## TiCr2MnO6 (R3)
GGA-PBEsol results
atomic volume: 9.9 A^3/atom

## HfIn2CdO6 (P-6m2)
r²SCAN results
atomic volume: 13.8 A^3/atom

## zinc-blende GaN (F-43m), [111] axis strained uniaxially by +1.5%
MACE-MPA-0 (machine-learned potential) results
lowest Γ-point phonon frequency excluding acoustic modes (imaginary reported as negative): 482.5 cm⁻¹

## AgLiB2 (P-6m2), pressure: 6 GPa
PBE+D4 results
computed bandgap: 0.00 eV